Computed values

amorphous SiO<sub>2</sub> slab terminated by 4.1 F per nm², reaction SiMe3(NMe2) → SiMe3* + NMe2* (opening one of the surface's Si-O bonds; SiMe3(NMe2) = (dimethylamino)trimethylsilane), 1.45 nm² cell / ωB97M-V//r2SCAN+rVV10 (remark: not checked against measurements; one patch of a glass that a learned potential made; the slab has a lower form) / reaction energy (from the separated reactants to the adsorbed products, with the surface annealed) -1.28 eV
Ti<sub>2</sub>GaC MAX phase (P6<sub>3</sub>/mmc), r2SCAN structure / PBEsol + Boltzmann transport with a constant relaxation time (remark: the same calculation in r2SCAN missed its lab check on Hall coefficients for a constant mean free path; the mean Hall coefficient's sign depends on the scattering that is assumed; so anisotropic that a polycrystal's value can lie far from the mean) / ordinary weak-field Hall coefficient at 295 K (negative if electron-like) (field along a) -2.63 ×10⁻¹⁰ m³/C / ordinary weak-field Hall coefficient at 295 K (negative if electron-like) (field along c) 1.11 ×10⁻¹⁰ m³/C / ordinary weak-field Hall coefficient at 295 K (negative if electron-like) (averaged over directions) -1.39 ×10⁻¹⁰ m³/C
bare TiN(100), reaction MoCl5 → MoCl5* (between the inhibitors) at a full inhibitor layer of 1-hexyne (bound by BuCCH → C6H9* + ½ H2; 5.6 per nm²), 1.78 nm² cell, gas at 10 Pa / transition-state theory on r2SCAN+rVV10 (remark: not checked against measurements; from a constrained structure, not a true saddle; other bonds change too; the adsorbed precursor is ionized, so this holds only at about one per cell; the inhibitors move aside, over an unknown barrier; the product can fall back, so it assumes a further step that takes 1 s; the top may be a constrained point on the way into the layer; with estimated vibrations) / log10 of the net rate per site in s⁻¹, ignoring competing reactions (250 °C) 1.7 / log10 of the net rate per site in s⁻¹, ignoring competing reactions (400 °C) 1.1 / log10 of the net rate per site in s⁻¹, ignoring competing reactions (550 °C) -0.5
rutile GeO<sub>2</sub>, migration of the Mg interstitial, path: the lowest for long-range travel along one line, charge +2 / r²SCAN (remark: not checked against measurements) / lowest principal value of the saddle's elastic dipole less the ground state's orientation average (positive if it expands the crystal) 0.3 eV / middle principal value of the saddle's elastic dipole less the ground state's orientation average (positive if it expands the crystal) 2.4 eV / highest principal value of the saddle's elastic dipole less the ground state's orientation average (positive if it expands the crystal) 2.4 eV
monoclinic InGaZnO<sub>4</sub> (P2/m), Ir<sub>Ga</sub> defect, Ga and Zn ordered in rows, charge +1, spin 1/2, about Cs symmetry, nucleus: O with 1 Ir at 1.89 Å, 2 Zn at 2.05 to 2.07 Å and 1 Ga at 2.23 Å, 1.89 Å from the atom with the most spin / HSE / net p spin on the atom (in its PAW sphere) 0.084 electrons
e + MnI → Mn+ + I- + e (ion-pair production, gas phase) / PBE0-D3(BJ)//ωB97X-D3(BJ) (remark: not checked against measurements) / thermochemical threshold energy at 0 K 6.68 eV
cubic C (Fd-3m), 1/6[11-2](111) slip, in the glide set, with 10×10²⁰ free holes per cm³ / r²SCAN / slip vector length 1.453 Å
gas-phase dissociative ionization e⁻ + SiF3(OPh) → SiF2(OPh)⁺ + F + 2 e⁻ / r2SCAN-D4//ωB97X-D3(BJ) (remark: not checked against measurements) / thermochemical threshold energy at 0 K 14.82 eV